crystal, space group, system, theory, remark, result
ordered Pb₃P₀.₅As₁.₅, "R-3m, rhombohedral", "(0001) biaxial strain, ε = +1.5%", LAK, doubtful: it includes the strain energy of another functional's geometry, strain energy -5.905 meV per atom
zinc-blende BP, F-43m, -2% uniaxial strain along [110], PBE+D3(BJ), -, strain energy 5.737 meV per atom; axial stress under uniaxial loading (tensile positive) -7.993 GPa
Cd2Hg3Se2Te3, Imm2, -3% biaxial strain in the (001) plane, DFT (PBE), -, strain energy 7.762 meV per atom; mean in-plane normal stress in the tension-positive convention -1.212 GPa
MoZrS₄, "P-6m2, hexagonal", "uniaxial [0001] strain of +1.6%, laterally clamped", PBE+D3(BJ), -, strain energy 0.621 meV per atom; axial stress under uniaxial loading (tensile positive) 0.794 GPa
CoFe₄, "Fmmm, orthorhombic", shear strain of +2.25% between the [100] and [010] directions, MEAM (force field), -, strain energy 2.336 meV per atom; shearing stress (τ) 2.868 GPa
B1 indium nitride, -, "(001) biaxial strain, ε = +1.5%", GFN1-xTB (tight binding), -, strain energy 6.638 meV per atom; mean in-plane normal stress in the tension-positive convention 4.348 GPa
ordered HgS₀.₅Se₀.₅, "P3m1, trigonal", "uniaxial [0001] strain of +2%, laterally clamped", PET-OMat-S (machine-learned potential), -, strain energy 2.713 meV per atom; axial stress under uniaxial loading (tensile positive) 1.469 GPa
ordered Hf₀.₅Zr₀.₅Mo₂, "F-43m, cubic", "uniaxial [001] strain of -3%, laterally clamped", CHGNet 0.3.0 (machine-learned potential), -, strain energy 11.01 meV per atom; axial stress under uniaxial loading (tensile positive) -7.080 GPa
IrSb3, Im-3, -1.6% uniaxial strain along [111], SevenNet-0 (machine-learned potential), -, strain energy 1.088 meV per atom; axial stress under uniaxial loading (tensile positive) -0.832 GPa
rutile MgF2, P42/mnm, +0.8% biaxial strain in the (001) plane, CHGNet 0.3.0 (machine-learned potential), -, strain energy 0.610 meV per atom; mean in-plane normal stress in the tension-positive convention 1.118 GPa
NbV₂TiO₈, "Cmm2, orthorhombic", "ε_[001] = -2%, uniaxial", PET-OMat-S (machine-learned potential), -, strain energy 3.448 meV per atom; axial stress under uniaxial loading (tensile positive) -5.112 GPa
zinc metasilicate, "Ibam, orthorhombic", "(001) biaxial strain, ε = +3%", DFT (PBEsol), -, strain energy 10.68 meV per atom; mean in-plane normal stress in the tension-positive convention 4.199 GPa
ordered W₀.₂₅Mo₀.₇₅, "Pmma, orthorhombic", "ε_[001] = +1.2%, uniaxial", EAM (force field), -, strain energy 2.343 meV per atom; axial stress under uniaxial loading (tensile positive) 3.986 GPa
ordered Mg₀.₅Cd₀.₅F₂, "Cmmm, orthorhombic", "(010) plane strained biaxially by +3%, remaining dimensions unchanged", PET-OMAD-S (machine-learned potential), -, strain energy 17.38 meV per atom; mean in-plane normal stress in the tension-positive convention 6.550 GPa
SnSi5Ge6, Pm, +3.6% shear strain between [010] and [100], DFT (PBE), -, strain energy 4.861 meV per atom; shearing stress (τ) 1.875 GPa
ordered AlAs₀.₂₅Sb₀.₇₅, "Cm, monoclinic", "(010) biaxial strain, ε = -0.75%", PET-OMat-S (machine-learned potential), -, strain energy 1.183 meV per atom; mean in-plane normal stress in the tension-positive convention -0.861 GPa
gray selenium, -, "ε_[11-20] = -2.25%, uniaxial", r2SCAN+D3(BJ), -, strain energy 0.589 meV per atom; axial stress under uniaxial loading (tensile positive) -0.279 GPa
Al₂CS, "R3m, rhombohedral", "(0001) biaxial strain, ε = -1.2%", DFT (PBE), -, strain energy 3.872 meV per atom; mean in-plane normal stress in the tension-positive convention -3.357 GPa
Ni₄CoSi₁₀, "I4/m, tetragonal", "(001) biaxial strain, ε = +2%", r2SCAN meta-GGA, doubtful, strain energy 6.740 meV per atom
GeSc₂SeTe₃, "Imm2, orthorhombic", "uniaxial [010] strain of +3%, laterally clamped", PET-OMAD-S+D3(BJ) (machine-learned potential), -, strain energy 10.42 meV per atom; axial stress under uniaxial loading (tensile positive) 4.101 GPa
ordered Al₀.₇₅In₀.₂₅P, "P-43m, cubic", "(001) biaxial strain, ε = +1%", SevenNet-l3i5 (machine-learned potential), -, strain energy 1.440 meV per atom; mean in-plane normal stress in the tension-positive convention 1.037 GPa
ordered Sr₀.₅Ca₀.₅TiO₃, "Cmcm, orthorhombic", "(010) plane strained biaxially by -2.25%, remaining dimensions unchanged", PET-MAD-S 1.6 (machine-learned potential), -, strain energy 15.40 meV per atom; mean in-plane normal stress in the tension-positive convention -9.929 GPa
GeSiN2O, Cm, +1.2% uniaxial strain along [001], PET-OMAD-S (machine-learned potential), -, strain energy 1.452 meV per atom; axial stress under uniaxial loading (tensile positive) 3.083 GPa
MgCd3Zn2S6, P3m1, +1.5% uniaxial strain along [1-100], DFT (PBE), -, strain energy 0.915 meV per atom; axial stress under uniaxial loading (tensile positive) 0.896 GPa
bismuth monotelluride, "R-3m, rhombohedral", "(0001) plane strained biaxially by +1%, remaining dimensions unchanged", MACE-MPA-0 (machine-learned potential), doubtful: it relaxed to a cell whose proportions differ from the given one's by over 8%, strain energy 1.975 meV per atom; mean in-plane normal stress in the tension-positive convention 0.898 GPa
21R-silicon carbide, "R3m, rhombohedral", "ε_[0001] = -0.75%, uniaxial", Vashishta (force field), -, strain energy 0.599 meV per atom; axial stress under uniaxial loading (tensile positive) -2.427 GPa
anatase titanium dioxide, "I4₁/amd, tetragonal", "(001) biaxial strain, ε = -3%", rigid-ion Morse (force field), -, strain energy 20.49 meV per atom; mean in-plane normal stress in the tension-positive convention -9.471 GPa
ScAl3O6, Cm, "+1% biaxial strain in the (100) plane, other dimensions held", CHGNet 0.3.0+D3(BJ) (machine-learned potential), -, strain energy 2.283 meV per atom; mean in-plane normal stress in the tension-positive convention 3.568 GPa
ordered KTa₀.₅Nb₀.₅O₃, "R3m, rhombohedral", "(0001) biaxial strain, ε = +2.25%", PET-OMat-S (machine-learned potential), -, strain energy 10.56 meV per atom; mean in-plane normal stress in the tension-positive convention 5.311 GPa
GaAlP2, P-4m2, "+1.5% biaxial strain in the (001) plane, other dimensions held", MACE-MPA-0 (machine-learned potential), -, strain energy 5.548 meV per atom; mean in-plane normal stress in the tension-positive convention 2.775 GPa
boron nitride, "F-43m, cubic", "ε_[111] = +1.5%, uniaxial", CHGNet 0.3.0 (machine-learned potential), -, strain energy 2.291 meV per atom; axial stress under uniaxial loading (tensile positive) 8.670 GPa
RuLiN, "P6₃mc, hexagonal", "(0001) biaxial strain, ε = +2.4%", DFT (PBE), -, strain energy 18.07 meV per atom; mean in-plane normal stress in the tension-positive convention 9.286 GPa